Formula & Space group & System & Method & Result \\
\hline
In$_2$Ti$_2$O$_7$ & C2/m, no. 12 & - & DFT-HSE06 & average volume per atom 14 Å^3/atom \\
Dy$_2$Fe$_3$Ni & R$\bar{3}$m, no. 166 & wavelength: 633, thickness: 10 & DFT-r2SCAN & lowest principal plasma energy 3.33 eV; ratio of the second-largest to the largest principal plasma energy 1; R at 633 nm 60 %; localised surface plasmon Q factor (−ε$_1$/ε$_2$) for 633 nm light 0.24; lightness index L* 80; colour coordinate a* 1 \\
Nb$_3$SiN(131) surface & Cmcm, no. 63 & - & DFT-r2SCAN & surface formation energy 2.0 J m⁻² \\
BaCuCl$_3$ & P2$_1$/c, no. 14 & temperature: 900, bands: hse06, doping: 19 & r2SCAN's bands fitted to HSE06's (with spin-orbit coupling) & HSE06+SOC band gap of the bands used (negative for band overlap) 4.46 eV \\
Bi$_3$GaO$_6$ & Cmc2$_1$, no. 36 & - & HSE06, of the electrons alone, at long wavelengths & birefringence 0.106; refractive index (RI) 2.224 \\
Sc$_4$SbTe$_3$(10$\bar{1}$2) surface & P6$_3$/mmc, no. 194 & - & r2SCAN+rVV10 & vacuum work function 3.4 eV \\
Cu$_7$S$_4$ & Pnma, no. 62 & - & Boltzmann equation in r2SCAN & mean fractional phonon linewidth at room temperature from r²SCAN Boltzmann transport calculations 14.72 % \\
Y$_2$Ru$_2$O$_7$ & Fd$\bar{3}$m, no. 227 & - & DFT-r2SCAN & computed smallest direct band-gap energy E$_g$,dir 0.35 eV \\